- amorphous InGaZnO4 surface with OH at an areal density of 6.9 nm⁻², surface Zn atom (bonded to 3 O, and to I of the adsorbate; 0.8 Å below the adsorbate-free surface's top heavy atom) beside reacted SiH2I2 (split into SiH2 (on O), I (on Zn) and I (on In)), at a coverage of 0.86/nm²: r2SCAN on r2SCAN+rVV10 geometries (remark: one small patch, and a learned potential made the glass; the surface is metastable, as it has a lower form; other products may be lower) Bader charge of Zn (ground state) 1.17 e, Bader charge of Zn (with the core hole, counting its charge) 1.70 e
- adsorbate-free wurtzite-type ZnO(10-10), surface Zn atom (bonded to 3 O, and to Cl of the adsorbate; level with the adsorbate-free surface's top heavy atom; one of 2 alike) beside the adsorbed product of the step MoO2Cl2 → MoO2Cl* + Cl*, at a coverage of 0.75/nm²: r2SCAN on r2SCAN+rVV10 geometries (remark: the product may have lower forms) Bader charge of Zn (ground state) 1.26 e, Bader charge of Zn (with the core hole, counting its charge) 1.82 e, range of the initial-state Zn 2p3/2 shifts over the like atoms (highest less lowest) 0.06 eV